Computed values

Formula, Symmetry, System, observed, Theory, Remark, Electron affinity [eV]
scrutinyite-type tin(IV) oxide, -, "(001) face, 10.6-Å-thick slab", SnO2 (P42/mnm): electron affinity 4.8 eV, HSE06@PBE, -, 6.80
ordered GaAs0.5Sb0.5, -, "film, in (11-20) orientation,, parent-cubic {110} orientation, thickness of about 8 Å, with replacement of the outermost arsenic by phosphorus", -, PBEsol+D3(BJ), -, 3.91
4H-stannic sulfide, No. 186, "2D sheet, 2-layer-thick film", "SnS2 (P-3m1): electron affinity 4.16 eV (single crystal, 300 K, slight surface contamination, possible band bending, XPS and IPES)", PBE+D3(BJ), -, 5.26
tetragonal ordered Hf0.5Zr0.5O2, No. 88, "(110) face, 5.4-Å-thick slab", -, LDA, -, 2.93
trigonal ordered GaSe0.5S0.5, No. 156, "2D sheet, 2-layer-thick film", -, HSE06@PBE, -, 3.46
zinc-blende AlP, F-43m, "(110) surface, 17.4 Å film", -, HSE06, -, 4.28
B2 caesium chloride, -, "(110) face, 17.2-Å-thick slab", -, r²SCAN, -, 0.43
O3-NaO2Sc, No. 166, "(11-20) face, 7.9-Å-thick slab", -, GGA-PBEsol, -, 1.52
BN, F-43m, "(110) surface, 5.1 Å film", "BN (cubic, F-43m): electron affinity -0.3 eV", RPBE, -, 3.75
orthorhombic tungsten dioxydifluoride, No. 63, "2D sheet, 2-layer-thick film", -, LDA, -, 6.53
trigonal bismuth tellurium iodide, No. 156, "2D sheet, 3-layer-thick film", -, r²SCAN+D3(BJ), doubtful, 5.14
monoclinic ordered As2S1.5Se1.5, No. 8, "2D sheet, 2-layer-thick film", -, PBE+D3(BJ), doubtful, 4.43
orthorhombic SnSi5 (tin silicide), No. 44, "(010) face, 11.9 Å film with H-terminated surfaces", -, HSE06@PBE, -, 3.39
hexagonal AsHg3ISe4, No. 186, "2D sheet, layer count 1", -, revPBE+D3, doubtful, 3.44
SrCaPBr, P4/mmm, "(110) surface, 12.3 Å film", -, PBEsol+D3(BJ), -, 2.88
rhombohedral ordered ZnS0.6Se0.4, No. 160, "(11-20) face, 3.9-Å-thick slab", -, RPBE, -, 2.71
trigonal ordered Mg0.5Zn0.5O, No. 156, "(11-20) face, 8.2-Å-thick slab", -, HSE06, -, 3.09
α-quartz GeO2, P3121, "(0001) surface, 5.7 Å film", -, LDA, -, 6.37
α-lithium aluminium oxide, -, "(11-20) face, 5.6-Å-thick slab", -, r²SCAN, -, 1.98
orthorhombic ordered ZnS0.5Se0.5, No. 26, "(010) face, 20.5-Å-thick slab", -, GGA-PBE, -, 4.12
BiSbTe3, R3m, "sheet, 2 layers", -, PBE0@PBE, doubtful, 4.04
monoclinic ordered Ga0.75Al0.25P0.5As0.5, No. 8, "(010) face, 6.0-Å-thick slab", -, HSE06@PBE, -, 4.66
Y2ScNbO7, Cm, "(010) surface, 14.4 Å film", -, GGA-PBE, -, 1.78
tetragonal lanthanum copper oxysulfide, No. 129, "(100) face, 4.0-Å-thick slab", -, GGA-PBE, -, 2.92